Simulation summary

| Compound | System | Functional | Remark | Result |
|---|---|---|---|---|
| reduced-density amorphous InGaZnO$_{4}$ (ρ = 4.75 g cm⁻³) | O atom (neighbours In at 2.06 Å (which has 5 O), In at 2.09 Å (5 O), In at 2.13 Å (6 O)), lower-energy rearrangement of defect-free quenched sample 3, with a broadening of 1 eV, photon energies calibrated to the peak measured for ZnO | r2SCAN with a full core hole | such values missed their lab check; a learned potential made the glass | E$_{onset}$ (O K-edge, σ = 0.25 Mb) 531.10 eV; centroid energy of the O K-edge absorption spectrum between 528 and 548 eV 538.34 eV; position of the 1st of 3 absorption peaks at the O K edge 533.4 eV; O K-edge photoabsorption peak location (no. 2 of 3) 536.1 eV; energy of the 3rd of 3 peaks in the O K-edge XAS spectrum 539.2 eV |
| amorphous In-Zn-O with In:Zn = 1:5 | O atom (neighbours Zn at 1.96 Å (which has 4 O), Zn at 1.97 Å (4 O), Zn at 2.09 Å (5 O), In at 2.10 Å (5 O)), sample 4, generated by quenching, no defect introduced, smeared by 1 eV, energy axis anchored to the peak position measured for ZnO | LAK with a full core hole on r2SCAN geometries | such values missed their lab check; a learned potential made the glass | E$_{onset}$ (O K-edge, σ = 0.25 Mb) 531.66 eV; centroid energy of the O K-edge absorption spectrum between 528 and 548 eV 538.85 eV; position of the 1st of 4 absorption peaks at the O K edge 534.3 eV; O K-edge photoabsorption peak location (no. 2 of 4) 538.0 eV; energy of the 3rd of 4 peaks in the O K-edge XAS spectrum 542.1 eV; O K-edge XAS peak position (4th of 4 peaks) 546.0 eV |